DFT results

| Formula | Symmetry | System | Method | Remark | Result |
|---|---|---|---|---|---|
| Hf1 Pt1 Sr1 | P4/nmm | - | SevenNet-0 (machine-learned potential) | doubtful: it relaxed to a cell whose proportions differ from the given one's by over 8% | polycrystalline shear modulus in the Voigt-Reuss-Hill approximation 12.09 GPa; E_VRH 32.94 GPa; elastic tensor component C11 62.96 GPa; elastic tensor component C12 39.00 GPa; elastic tensor component C13 33.06 GPa; elastic tensor component C33 39.58 GPa |
| Ge5 Mo2 Ti4 | C2/c | Al at the Ge position (next to 2 Ge, 4 Mo and 5 Ti), 1/20 substitution | r2SCAN | - | a-axis lattice constant 9.455 angstrom; unit-cell parameter b 16.83 angstrom; cell length c 5.188 angstrom; ⟨d⟩ from the doped site to its 11 NNs 2.781 angstrom; relative variation of the volume per atom 0.201 % |
| Zr5RhZn4 | P4/mmm | neutral Zn vacancy (8-fold site), 40-atom cell | r2SCAN | - | electronic density of states near the Fermi level (within about 0.4 eV) 0.614 states/eV per atom |
| Ag1 Au2 Mg2 Sc2 Zn1 | P-4m2 | neutral vacant Sc site, calculated in a cell of 32 atoms | SOGGA11 | - | electronic density of states near the Fermi level (within about 0.4 eV) 0.549 states/eV per atom |